{"formula": "gas-phase reaction WF3 → WF2 + F", "xc": "a collision-limit estimate on ωB97M-V//PBE0-D3(BJ)", "remark": "not checked against measurements; spin-orbit coupling is treated only roughly; a ground state's spin is unsure", "log10 of an upper bound on the high-pressure rate constant in s⁻¹ (200 °C)": -41.2, "log10 of an upper bound on the high-pressure rate constant in s⁻¹ (300 °C)": -31.3, "log10 of an upper bound on the high-pressure rate constant in s⁻¹ (400 °C)": -24.4}
{"formula": "the gas-phase reaction SiH3Et → SiH3 + Et", "xc": "a collision-limit estimate on r2SCAN-D4//PBE0-D3(BJ)", "remark": "not checked against measurements", "log10 of an upper bound on the high-pressure rate constant in s⁻¹ (200 °C)": -16.2, "log10 of an upper bound on the high-pressure rate constant in s⁻¹ (300 °C)": -10.1, "log10 of an upper bound on the high-pressure rate constant in s⁻¹ (400 °C)": -5.8}